When ordered Ge2.5Si0.5N4 in R-3m is calculated with DFT (r2SCAN), the frequency of the lowest Γ-point optical mode (negative values denote imaginary frequencies) is 156.4 cm-1, the lattice thermal conductivity (κxx + κyy + κzz)/3 at 300 K is 50.27 W/mK, the κph(300 K) perpendicular to the c axis is 49.91 W/mK and the mean phonon thermal conductivity κph at 300 K, excluding phonon-isotope scattering is 53.64 W/mK. We ran DFT-PBEsol on YCo2Ge2 in I4/mmm (-3% biaxial strain in the (001) plane) and found that its frequency of the lowest Γ-point optical mode (negative values denote imaginary frequencies) is 152.1 cm-1. We ran DFT (r2SCAN) on Li5InO4 in C2/m and found that its frequency of the lowest Γ-point optical mode (negative values denote imaginary frequencies) is 134.6 cm-1, its ε∞ (isotropic average) is 3.236 and its direction-averaged n(0) is 1.799. When AgNi5 in Pmmm (on the lattice of AgCu5) is calculated with EAM (force field), the frequency of the lowest Γ-point optical mode (negative values denote imaginary frequencies) is 73.59 cm-1.